Computed values

* first transition state in the aqueous cleavage of the Ge-O bond of Ge(OH)3-OSiH3 (a cluster model of SiGe's oxide) by acid hydrolysis with H3O⁺, 1 further explicit water, etchant at 1 mol/L, associative path; at this point: Ge-O forms and H transfer: B3LYP-D4/C-PCM interatomic distance r(Ge-O) for the bond to the departing group 1.789 Å, magnitude of the imaginary wavenumber 43 cm-1, Ge···O distance for the bond being formed 2.437 Å, angle θ between the incipient bond and the bond to the leaving group (LG) 174 degrees
* the second intermediate in the aqueous cleavage of the Ge-O bond of Ge(OGeH3)2(OH)-OGeH3 (a cluster model of GeO2) by HF2⁻, 3 further explicit waters, etchant at 1 mol/L, associative path; at this point: adduct: B3LYP-D4/C-PCM interatomic distance r(Ge-O) for the bond to the departing group 1.986 Å, new Ge–F bond length 1.863 Å, angle between the newly formed bond and the leaving-group bond 177 degrees